## F at the Σ5 symmetric tilt grain boundary on the (310) plane with [001] tilt axis in fcc Au, solute swapped for an Au atom 0.4 Å from the plane of the boundary, one per 0.54 nm² of boundary area
DFT (r2SCAN) results
remark: this method missed its lab check; the solute relaxes over 1 Å off that site
segregation energy from a substitutional site in bulk Au (negative if bound): -0.19 eV